Computed values

At the r²SCAN level, a (001)-oriented surface of orthorhombic Pt3SrO6 (Cmmm) (remark: may be polar) shows a surface formation energy of 1.16 J m⁻². At the r²SCAN level, the (107) surface of Mg2Ti5C2N5 (Immm) shows a surface formation energy of 1.41 J m⁻². At the r²SCAN level, a (001)-oriented surface of tetragonal HfYGe (P4/nmm) shows a surface formation energy of 0.82 J m⁻². At the r²SCAN+rVV10 level, a (01-12)-oriented surface of rhombohedral MgCaTeSe (R3m) shows a surface formation energy of 0.44 J m⁻². At the r²SCAN level, a (011)-oriented surface of orthorhombic MgMoO4 (magnesium molybdate) (Cmcm) shows a surface formation energy of 0.50 J m⁻². At the r²SCAN+rVV10 level, the (001) surface of Ba2PdO3 (Immm) shows a surface formation energy of 0.65 J m⁻². According to r²SCAN, a (010)-oriented surface of orthorhombic Zn4PS2Br (Pmn21) has a surface formation energy of 0.40 J m⁻². At the r²SCAN level, a (1-20)-oriented surface of triclinic IrTi8Al15O40 (P1) shows a surface formation energy of 1.27 J m⁻². At the r²SCAN level, the (001) surface of MnFeAl4 (P4/mmm) shows a surface formation energy of 1.50 J m⁻². According to PBEsol, the (131) surface of MgTi2O4 (Cmcm) has a surface formation energy of 1.37 J m⁻². At the r²SCAN level, the (100) surface of Ba2CuInS4 (I-4) shows a surface formation energy of 0.39 J m⁻². At the r²SCAN level, a (311)-oriented surface of cubic SnNi4Lu (F-43m) (no spin) shows a surface formation energy of 1.76 J m⁻². According to r²SCAN+U, the (116) surface of CuMg4O5 (C2) has a surface formation energy of 1.01 J m⁻². According to r²SCAN, the (001) surface of CoNi2 (Immm) has a surface formation energy of 2.56 J m⁻². At the r²SCAN level, a (001)-oriented surface of orthorhombic Cu2NaKTeS (Pmmn) shows a surface formation energy of 0.09 J m⁻². According to r²SCAN, a (20-21)-oriented surface of omega-hafnium has a surface formation energy of 2.03 J m⁻². According to r²SCAN, a (110)-oriented surface of orthorhombic BeK2S2 (Ibam) has a surface formation energy of 0.28 J m⁻². According to r²SCAN+rVV10, a (21-30)-oriented surface of hexagonal Au3Cu2K (P6/mmm) has a surface formation energy of 1.09 J m⁻². At the r²SCAN level, the (0001) surface of Rh6Pt3Sn (R-3m) shows a surface formation energy of 1.04 J m⁻². According to r²SCAN, a (0001)-oriented surface of hexagonal Nb3ScS6 (P6322) (remark: may be polar) has a surface formation energy of 1.38 J m⁻². At the r²SCAN level, a (100)-oriented surface of orthorhombic ZnCuAgSiS4 (Pna21) shows a surface formation energy of 0.31 J m⁻². According to r²SCAN+rVV10, a (213)-oriented surface of tetragonal In4Sb3Se (I-42m) has a surface formation energy of 0.42 J m⁻². According to r²SCAN, a (012)-oriented surface of monoclinic MgTiO3 (magnesium metatitanate) (P21/c) has a surface formation energy of 1.14 J m⁻². According to r²SCAN, the (001) surface of Hf2Ta4Rh5Ir2Sb7 (P1) (remark: may be polar) has a surface formation energy of 1.74 J m⁻².